{"compound": "Dy2O3", "space_group": "P-3m1", "method": "DFT-r2SCAN", "magnetization M [μ_B/atom]": 2.00}
{"compound": "ordered Ga0.2Al0.8P", "space_group": "I-4, tetragonal", "method": "DFT-PBE", "remark": "doubtful", "electron band mass [m_e]": 0.34}
{"compound": "TiCuW2", "space_group": "R3m, rhombohedral", "method": "EAM (force field)", "volume [Å^3/atom]": 16.5}
{"compound": "CaHfMoO6", "space_group": "P312, trigonal", "method": "MACE-MPA-0 (machine-learned potential)", "remark": "without LO-TO splitting", "highest-frequency Γ mode without LO–TO splitting [1/cm]": 701}
{"compound": "In2GaSb3", "space_group": "Imm2, orthorhombic", "method": "PET-OMat-S (machine-learned potential)", "incompressibility [GPa]": 38}
{"compound": "PbMgSSe", "space_group": "R3m", "method": "PET-OMat-S (machine-learned potential)", "remark": "without LO-TO splitting", "highest-frequency Γ mode without LO–TO splitting [1/cm]": 323}
{"compound": "CoNiAl2", "space_group": "P4/mmm", "method": "EAM (force field)", "volume [Å^3/atom]": 11.6}
{"compound": "Li4PCl", "space_group": "R-3m", "system": "-1% biaxial strain in the (0001) plane", "method": "DFT-PBEsol", "electron band mass [m_e]": 0.31}